Calculations on the (100) surface of orthorhombic Si1 Ta2 (Pnma, no. 62) (6.7 Å film) with r²SCAN yield a surface energy of 3.4 J/m². With r2SCAN-L, we obtain for the (110) surface of cubic Al1 Mg1 Ni1 Pt1 (F$\bar{4}$3m, no. 216) (12.8 Å film) (remark: doubtful: it includes the strain energy of another functional's geometry) a surface energy of 1.2 J/m².